Computed values

Calculations on ScB₂N₃ (P6₃/m) (on the lattice of AlB2N3) with vdW-DF3-opt2 yield an effective mass of electrons of 0.72 m0.

Calculations on W₂HfS₅Te (Cm) with HLE17 (remark: doubtful) yield an effective mass of electrons of 2.50 m0.

Calculations on C₄H₆ (C2/m) (-1.5% biaxial strain in the (001) plane) with SCC-DFTB+LJ (tight binding) (remark: doubtful) yield an effective mass of electrons of 3.67 m0.

With r2SCAN, we obtain for CsYCdCl6 (P312) an effective mass of electrons of 0.82 m0.